Simulation summary

In3Rh2 (P-3m1, #164) | PBEsol+DMFT | largest paramagnetic-state d-shell local moment at long times: 0.052 μB | max. instantaneous d moment: 1.134 μB | m*/m_band: 1.083
Ba2LaSbO6 (C2/m), on the lattice of Ba2LaBiO6 | GGA-PBEsol | softest optical mode frequency at q = 0 (negative if unstable): 40.28 1/cm | mean clamped-ion dielectric constant: 4.414 | directionally averaged long-wavelength refractive index: 2.101
Mo2S5TeW (P3m1, #156), +0.5% (0001) biaxial strain | GFN1-xTB (tight binding) (remark: doubtful: it relaxed to a cell whose proportions differ from the given one's by over 8%) | cell volume per atom: 17.5 Å³ per atom
AgAuS (P21/m), +2% biaxial strain in the (100) plane | MN15-L | theoretical band gap: 0.25 eV
Ba2Zn3 (Immm) | MACE-MPA-0 (machine-learned potential) | enthalpy of formation: -0.19 eV per atom
In3GaAlSb5 (Cm), at 4 GPa | HSE06 | a: 14.63 Å | lattice parameter b: 4.409 Å | c: 10.80 Å | mass per unit volume: 5.749 g cm⁻³ | average nearest-neighbor distance ⟨dNN⟩: 2.652 Å | Sb-site bond length averaged over the 4 nearest neighbours: 2.703 Å
germanium carbide (GeC) (P-6m2, #187), -2% (0001) biaxial strain | GGA-PBEsol | cell volume per atom: 11.6 Å³ per atom
P6SiSn2Zn3 (C2, #5) | r2SCAN+rVV10 | hole eff. mass (directional harmonic avg.): 0.235 m0
AlGa2In3P6 (C222, #21) | r²SCAN | softest optical mode frequency at q = 0 (negative if unstable): 78.29 1/cm | direction-averaged lattice contribution to the thermal conductivity at 300 K: 37.30 W/m·K | isotropic average of the lattice thermal conductivity tensor at 300 K in the absence of isotopic disorder: 37.80 W/m·K
Ca4Al3CoO10 (C2) | GGA-PBEsol | cell volume per atom: 11.3 Å³ per atom
Cl2HK (C2/c, #15) | GGA-PBEsol (remark: without LO-TO splitting) | top zone-centre optical mode: 1116 1/cm
strontium germanate (SrGeO3) (Pm-3m, #221) | RPA@r2SCAN | enthalpy of formation: -2.49 eV per atom